DFT results

With r²SCAN+rVV10, we obtain for NbCu2CsS4 (P2221) a magnetic moment per atom of 0.0 μB per atom.
Calculations on CdP2H (P21/c) with r2SCAN yield an electronic contribution to the dielectric constant from r2SCAN of 7.87.
With HSE06, we obtain for ZrAlCuSiN4 (Pc) a theoretical minimum direct band gap of 3.65 eV.
With r2SCAN, we obtain for CaNi3Zn8 (C2) a volumetric mass density of 7.12 g/cm3, a formation energy with respect to competing phases of 43 meV/atom, a crystal binding energy relative to isolated atoms of 2.55 eV atom⁻¹ and an electronic DOS g(EF) of 0.45 per eV per atom.
With r2SCAN, we obtain for distrontium iridium tetroxide (P-62m) a formation energy per atom of -2.1 eV atom⁻¹.
Calculations on Al2CuAgS4 (I-4) with DD-r²SCANH with spin-orbit coupling yield a DD-r2SCANH minimum direct gap minus fundamental gap of 0.00 eV.
With r2SCAN, we obtain for SnPb2Zr4Hf2C4 (P3m1) a formation energy per atom of -0.8 eV atom⁻¹.
Calculations on Re2Cu3O9 (P-1) with r2SCAN yield a volumetric mass density of 5.83 g/cm3, a crystal binding energy relative to isolated atoms of 5.05 eV atom⁻¹ and an electronic DOS g(EF) of 0.237 per eV per atom.